Simulation summary

crystal	case	theory	remark	Cd 3d binding energy shift with respect to the pristine bulk [eV]
cadmium telluride (CdTe)	$\mathrm{In_{Cd}}$–$\mathrm{Cl_{Te}}$, charge 0, atom: Cd with 1 Cl at 2.75 Å and 3 Te at 2.80 to 2.82 Å, 2.8 Å from the defect	PBEsol ΔSCF on r2SCAN geometries	such values missed their lab check, which had only other elements	0.25